Computed values

Cs2CdCl3I [I4mm]; HSE06; calculated energy gap: 3.79 eV